| formula | system | method | remark | result |
|---|---|---|---|---|
| a-In-Ga-O (cation ratio In:Ga = 1:1) | O atom (bonded to 2 In and 1 Ga; 2.77 Å from the defect) at an O vacancy with one H 2.1 Å away (charge -1; as H on metal; the missing O was bonded to 1 In and 2 Ga; the metals nearest to the vacant site are Ga at 1.4 Å, In at 1.7 Å, Ga at 2.5 Å, Ga at 3.4 Å and Ga at 3.4 Å) | r²SCAN | not checked against measurements; a learned potential made the glass; the structure isn't a minimum in HSE06; metals trap two of the electrons, and in HSE06 such forms are almost never as stable as charge +1; without the cell's charged background, about 0.2 eV higher per unit of positive charge; with the core hole its sign may differ | initial-state O 1s binding-energy shift (relative to its element's mean in the defect-free film) 0.11 eV; initial-state O 1s binding-energy shift (relative to the same atom without the defect) -0.42 eV |
| a-In-Ga-O (cation ratio In:Ga = 1:5) | O atom (bonded to 3 Ga; 2.79 Å from the defect) at an O vacancy holding one H (charge -1; as H on metal; the missing O was bonded to 1 In and 2 Ga; nearest metals Ga at 1.4 Å, Ga at 1.6 Å, In at 2.4 Å, Ga at 2.8 Å and Ga at 3.4 Å) | r²SCAN | not checked against measurements; a learned potential made the glass; metals trap two of the electrons, and in HSE06 such forms are almost never as stable as charge +1; without the cell's charged background, about 0.2 eV higher per unit of positive charge; with the core hole its sign may differ | initial-state O 1s binding-energy shift (relative to its element's mean in the defect-free film) 0.63 eV; initial-state O 1s binding-energy shift (relative to the same atom without the defect) -0.04 eV |
| a-In–Ga–Zn–O with cation ratio In:Ga:Zn = 2:1:1 | O atom (bonded to 1 In, 1 Ga and 1 Zn; 2.80 Å from the defect) at interstitial H (charge -1; as a hydroxyl; nearest metals Zn at 2.4 Å, Zn at 2.4 Å, Ga at 2.8 Å, In at 2.9 Å and Ga at 3.0 Å) | r²SCAN | not checked against measurements; a learned potential made the glass; it may ionize in a larger cell; metals trap two of the electrons, and in HSE06 such forms are almost never as stable as charge +1; without the cell's charged background, about 0.2 eV higher per unit of positive charge; with the core hole its sign may differ | initial-state O 1s binding-energy shift (relative to its element's mean in the defect-free film) -0.22 eV; initial-state O 1s binding-energy shift (relative to the same atom without the defect) -0.06 eV |
| a-In-Zn-O (cation ratio In:Zn = 2:1) | O atom (bonded to 1 In and 3 Zn; 3.18 Å from the defect) at interstitial H (charge -1; as a hydroxyl; nearest metals Zn at 2.3 Å, In at 2.5 Å, In at 2.7 Å, In at 2.8 Å and In at 2.9 Å) | r²SCAN | not checked against measurements; a learned potential made the glass; it may ionize in a larger cell; metals trap two of the electrons, and in HSE06 such forms are almost never as stable as charge +1; without the cell's charged background, about 0.2 eV higher per unit of positive charge; with the core hole its sign may differ | initial-state O 1s binding-energy shift (relative to its element's mean in the defect-free film) -0.12 eV; initial-state O 1s binding-energy shift (relative to the same atom without the defect) -0.02 eV |
| a-Ga-Zn-O (cation ratio Ga:Zn = 5:1) | O atom (bonded to 3 Ga; 3.00 Å from the defect) at an O vacancy (charge 0; the missing O was bonded to 3 Ga; nearest metals Ga at 1.5 Å, Ga at 1.6 Å, Ga at 2.2 Å, Ga at 3.1 Å and Zn at 3.5 Å) | r²SCAN | not checked against measurements; a learned potential made the glass; with the core hole its sign may differ | initial-state O 1s binding-energy shift (relative to its element's mean in the defect-free film) -0.10 eV; initial-state O 1s binding-energy shift (relative to the same atom without the defect) -0.09 eV |
| a-Ga-Zn-O (cation ratio Ga:Zn = 1:2) | O atom (neighbours Ga at 1.87 Å (which has 4 O), Ga at 1.91 Å (4 O), Ga at 2.01 Å (5 O), Zn at 2.37 Å (4 O); 2.94 Å from the defect) at an O vacancy (charge 0; the missing O was bonded to 1 Ga and 2 Zn; nearest metals Ga at 1.5 Å, Zn at 1.5 Å, Zn at 1.9 Å, Ga at 3.0 Å and Zn at 3.3 Å) | r²SCAN | not checked against measurements; a learned potential made the glass; with the core hole its sign may differ | initial-state O 1s binding-energy shift (relative to its element's mean in the defect-free film) 0.70 eV; initial-state O 1s binding-energy shift (relative to the same atom without the defect) 0.36 eV |
| amorphous In-Ga oxide (In:Ga = 2:1) | O atom (bonded to 2 In and 1 Ga; 2.70 Å from the defect) at interstitial H (charge -1; as a hydroxyl; nearest metals Ga at 2.4 Å, In at 2.5 Å, In at 2.7 Å, In at 2.9 Å and In at 3.0 Å) | r²SCAN | not checked against measurements; a learned potential made the glass; the structure isn't a minimum in HSE06; it may ionize in a larger cell; metals trap two of the electrons, and in HSE06 such forms are almost never as stable as charge +1; without the cell's charged background, about 0.2 eV higher per unit of positive charge; with the core hole its sign may differ | initial-state O 1s binding-energy shift (relative to its element's mean in the defect-free film) -0.06 eV; initial-state O 1s binding-energy shift (relative to the same atom without the defect) 0.06 eV |
| amorphous In-Ga-Zn oxide (In:Ga:Zn = 2:1:3) | O atom (bonded to 4 In; 2.80 Å from the defect) at an O vacancy holding two H (charge +2; as one H on metal and a hydroxyl; the missing O was bonded to 2 In and 2 Zn; nearest metals In at 2.1 Å, In at 2.2 Å, Zn at 2.6 Å, Zn at 3.1 Å and Zn at 3.2 Å) | r²SCAN | not checked against measurements; a learned potential made the glass; without the cell's charged background, about 0.2 eV higher per unit of positive charge; with the core hole its sign may differ | initial-state O 1s binding-energy shift (relative to its element's mean in the defect-free film) 0.39 eV; initial-state O 1s binding-energy shift (relative to the same atom without the defect) 0.23 eV |
| a-In–Ga–Zn–O with cation ratio In:Ga:Zn = 5:1:6 | O atom (neighbours Zn at 1.93 Å (which has 4 O), Zn at 2.10 Å (4 O), In at 2.13 Å (5 O), In at 2.42 Å (4 O); 3.05 Å from the defect) at an O vacancy with one H 2.5 Å away (charge -1; as H on metal; the missing O was bonded to 2 In and 2 Zn; the metals nearest to the vacant site are In at 1.6 Å, In at 1.9 Å, In at 2.5 Å, Zn at 2.5 Å and Zn at 2.8 Å) | r²SCAN | not checked against measurements; a learned potential made the glass; it may ionize in a larger cell; metals trap two of the electrons, and in HSE06 such forms are almost never as stable as charge +1; includes a lasting rearrangement of the glass; without the cell's charged background, about 0.2 eV higher per unit of positive charge; with the core hole its sign may differ | initial-state O 1s binding-energy shift (relative to its element's mean in the defect-free film) -0.22 eV; initial-state O 1s binding-energy shift (relative to the same atom without the defect) -0.64 eV |
| a-In–Ga–Zn–O with cation ratio In:Ga:Zn = 1:4:1 | O atom (neighbours Ga at 1.87 Å (which has 5 O), Ga at 1.89 Å (5 O), In at 2.14 Å (6 O); 2.59 Å from the defect) at an O vacancy holding one H (charge -1; as H on metal; the missing O was bonded to 2 Ga; nearest metals Ga at 1.9 Å, Ga at 2.3 Å, Zn at 2.6 Å, Ga at 2.9 Å and Zn at 3.0 Å) | r²SCAN | not checked against measurements; a learned potential made the glass; metals trap two of the electrons, and in HSE06 such forms are almost never as stable as charge +1; without the cell's charged background, about 0.2 eV higher per unit of positive charge; with the core hole its sign may differ | initial-state O 1s binding-energy shift (relative to its element's mean in the defect-free film) -0.51 eV; initial-state O 1s binding-energy shift (relative to the same atom without the defect) -1.07 eV |
| a-In-Ga-O (cation ratio In:Ga = 1:2) | O atom (bonded to 1 In and 2 Ga; 3.89 Å from the defect) at interstitial H (charge -1; as a hydroxyl; nearest metals Ga at 2.5 Å, Ga at 2.6 Å, In at 2.8 Å, In at 3.0 Å and In at 3.1 Å) | r²SCAN | not checked against measurements; a learned potential made the glass; metals trap two of the electrons, and in HSE06 such forms are almost never as stable as charge +1; includes a lasting rearrangement of the glass; without the cell's charged background, about 0.2 eV higher per unit of positive charge; with the core hole its sign may differ | initial-state O 1s binding-energy shift (relative to its element's mean in the defect-free film) -0.21 eV; initial-state O 1s binding-energy shift (relative to the same atom without the defect) 0.13 eV |
| a-In–Ga–Zn–O with cation ratio In:Ga:Zn = 1:3:6 | O atom (neighbours Ga at 1.85 Å (which has 4 O), Zn at 1.93 Å (4 O), Zn at 2.03 Å (4 O)), melt-quench model no. 8, without defects | r²SCAN | not checked against measurements; a learned potential made the glass | initial-state O 1s binding-energy shift (relative to its element's mean in the defect-free film) -0.17 eV |
| a-Ga-Zn-O (cation ratio Ga:Zn = 2:1) | O atom (bonded to 2 Ga and 1 Zn; to 2 Ga and 2 Zn without the defect; 2.86 Å from the defect) at interstitial H (charge +1; as a hydroxyl; nearest metals Zn at 2.4 Å, Ga at 2.4 Å, Ga at 2.5 Å, Zn at 2.6 Å and Ga at 2.7 Å) | r²SCAN | not checked against measurements; a learned potential made the glass; without the cell's charged background, about 0.2 eV higher per unit of positive charge; with the core hole its sign may differ | initial-state O 1s binding-energy shift (relative to its element's mean in the defect-free film) 0.04 eV; initial-state O 1s binding-energy shift (relative to the same atom without the defect) 0.08 eV |
| a-In–Ga–Zn–O with cation ratio In:Ga:Zn = 3:2:1 | O atom (bonded to 4 In; 3.36 Å from the defect) at interstitial H (charge +1; as a hydroxyl; nearest metals In at 2.5 Å, In at 2.5 Å, In at 2.6 Å, In at 3.1 Å and Ga at 3.3 Å) | r²SCAN | not checked against measurements; a learned potential made the glass; without the cell's charged background, about 0.2 eV higher per unit of positive charge; with the core hole its sign may differ | initial-state O 1s binding-energy shift (relative to its element's mean in the defect-free film) -0.16 eV; initial-state O 1s binding-energy shift (relative to the same atom without the defect) 0.02 eV |
| a-In–Ga–Zn–O with cation ratio In:Ga:Zn = 10:1:1 | O atom (neighbours In at 2.07 Å (which has 5 O), In at 2.08 Å (5 O), In at 2.17 Å (6 O); 2.62 Å from the defect) at an O vacancy (charge 0; the missing O was bonded to 3 In and 1 Zn; nearest metals In at 2.1 Å, In at 2.1 Å, Zn at 2.6 Å, In at 2.9 Å and Zn at 3.7 Å) | r²SCAN | not checked against measurements; a learned potential made the glass; with the core hole its sign may differ | initial-state O 1s binding-energy shift (relative to its element's mean in the defect-free film) -0.08 eV; initial-state O 1s binding-energy shift (relative to the same atom without the defect) -0.72 eV |
| a-In–Ga–Zn–O with cation ratio In:Ga:Zn = 2:3:1 | O atom (bonded to 1 In and 2 Ga; 3.77 Å from the defect) at interstitial H (charge +1; as a hydroxyl; nearest metals Ga at 2.4 Å, Ga at 2.5 Å, Ga at 2.9 Å, Ga at 2.9 Å and In at 3.4 Å) | r²SCAN | not checked against measurements; a learned potential made the glass; without the cell's charged background, about 0.2 eV higher per unit of positive charge; with the core hole its sign may differ | initial-state O 1s binding-energy shift (relative to its element's mean in the defect-free film) 0.34 eV; initial-state O 1s binding-energy shift (relative to the same atom without the defect) -0.06 eV |
| amorphous InGaZnO4 (cooled at 3 K/ps) | O atom (bonded to 1 In, 2 Ga and 1 Zn; 3.27 Å from the defect) at an O vacancy holding one H (charge -1; as H on metal; the missing O was bonded to 1 In, 1 Ga and 2 Zn; nearest metals Zn at 1.3 Å, Ga at 1.9 Å, Zn at 1.9 Å, In at 2.6 Å and Ga at 3.2 Å) | r²SCAN | not checked against measurements; a learned potential made the glass; it may ionize in a larger cell; metals trap two of the electrons, and in HSE06 such forms are almost never as stable as charge +1; without the cell's charged background, about 0.2 eV higher per unit of positive charge; with the core hole its sign may differ | initial-state O 1s binding-energy shift (relative to its element's mean in the defect-free film) 0.41 eV; initial-state O 1s binding-energy shift (relative to the same atom without the defect) -0.06 eV |
| a-In-Ga-O (cation ratio In:Ga = 3:1) | O atom (bonded to 3 In and 1 Ga; 3.93 Å from the defect) at an O vacancy holding two H (charge 0; as two H on metals; the missing O was bonded to 3 In and 1 Ga; nearest metals In at 2.1 Å, Ga at 2.2 Å, In at 2.3 Å, In at 2.4 Å and In at 3.3 Å) | r²SCAN | not checked against measurements; a learned potential made the glass; with the core hole its sign may differ | initial-state O 1s binding-energy shift (relative to its element's mean in the defect-free film) -0.10 eV; initial-state O 1s binding-energy shift (relative to the same atom without the defect) 0.11 eV |
| a-In–Ga–Zn–O with cation ratio In:Ga:Zn = 3:1:1 | O atom (bonded to 3 In and 1 Zn; 2.70 Å from the defect) at an O vacancy holding one H (charge -1; as H on metal; the missing O was bonded to 4 In; nearest metals In at 2.1 Å, In at 2.1 Å, In at 2.5 Å, In at 2.6 Å and In at 2.8 Å) | r²SCAN | not checked against measurements; a learned potential made the glass; it may ionize in a larger cell; metals trap two of the electrons, and in HSE06 such forms are almost never as stable as charge +1; without the cell's charged background, about 0.2 eV higher per unit of positive charge; with the core hole its sign may differ | initial-state O 1s binding-energy shift (relative to its element's mean in the defect-free film) 0.36 eV; initial-state O 1s binding-energy shift (relative to the same atom without the defect) 0.08 eV |
| a-In-Zn-O (cation ratio In:Zn = 1:5) | O atom (bonded to 4 Zn; 3.63 Å from the defect) at an O vacancy (charge +2; the missing O was bonded to 4 Zn; nearest metals Zn at 2.0 Å, Zn at 2.1 Å, Zn at 2.3 Å, Zn at 2.5 Å and Zn at 3.3 Å) | r²SCAN | not checked against measurements; a learned potential made the glass; includes a lasting rearrangement of the glass; without the cell's charged background, about 0.2 eV higher per unit of positive charge; with the core hole its sign may differ | initial-state O 1s binding-energy shift (relative to its element's mean in the defect-free film) 0.36 eV; initial-state O 1s binding-energy shift (relative to the same atom without the defect) 0.36 eV |
| a-In-Zn-O (cation ratio In:Zn = 1:1) | O atom (bonded to 2 In and 1 Zn; 1.80 Å from the defect) at an O vacancy with one H 4.2 Å away (charge +1; as H on metal; the missing O was bonded to 3 In and 1 Zn; the metals nearest to the vacant site are In at 2.0 Å, In at 2.3 Å, In at 2.5 Å, Zn at 2.6 Å and Zn at 2.6 Å) | r²SCAN | not checked against measurements; a learned potential made the glass; without the cell's charged background, about 0.2 eV higher per unit of positive charge; with the core hole its sign may differ | initial-state O 1s binding-energy shift (relative to its element's mean in the defect-free film) -0.39 eV; initial-state O 1s binding-energy shift (relative to the same atom without the defect) -0.35 eV |
| a-In-Zn-O (cation ratio In:Zn = 5:1) | O atom (bonded to 2 In and 2 Zn; 3.73 Å from the defect) at interstitial H (charge +1; as a hydroxyl; nearest metals Zn at 2.3 Å, Zn at 2.3 Å, In at 2.5 Å, In at 2.6 Å and In at 2.7 Å) | r²SCAN | not checked against measurements; a learned potential made the glass; without the cell's charged background, about 0.2 eV higher per unit of positive charge; with the core hole its sign may differ | initial-state O 1s binding-energy shift (relative to its element's mean in the defect-free film) -0.14 eV; initial-state O 1s binding-energy shift (relative to the same atom without the defect) 0.22 eV |
| a-In–Ga–Zn–O with cation ratio In:Ga:Zn = 1:3:2 | O atom (bonded to 1 In and 2 Zn; 3.24 Å from the defect) at interstitial H (charge -1; as H on metal; nearest metals Ga at 1.8 Å, In at 1.9 Å, Ga at 3.1 Å, Ga at 3.3 Å and Ga at 3.3 Å) | r²SCAN | not checked against measurements; a learned potential made the glass; usually not the lowest form at this charge; includes a lasting rearrangement of the glass; without the cell's charged background, about 0.2 eV higher per unit of positive charge; with the core hole its sign may differ | initial-state O 1s binding-energy shift (relative to its element's mean in the defect-free film) -0.36 eV; initial-state O 1s binding-energy shift (relative to the same atom without the defect) 0.04 eV |
| a-In–Ga–Zn–O with cation ratio In:Ga:Zn = 1:1:4 | O atom (bonded to 4 Zn; 3.44 Å from the defect) at an O vacancy (charge +2; the missing O was bonded to 1 Ga and 3 Zn; nearest metals Ga at 1.8 Å, Zn at 2.0 Å, Zn at 2.3 Å, Zn at 2.5 Å and Ga at 2.9 Å) | r²SCAN | not checked against measurements; a learned potential made the glass; without the cell's charged background, about 0.2 eV higher per unit of positive charge; with the core hole its sign may differ | initial-state O 1s binding-energy shift (relative to its element's mean in the defect-free film) 0.60 eV; initial-state O 1s binding-energy shift (relative to the same atom without the defect) 0.39 eV |